First-principles data

Crystal & Symmetry & Functional & Volume per atom [Å³/atom] \\
\hline
ordered Ta₀.₅Nb₀.₅GeSi & C2/m & PBEsol & 15.2 \\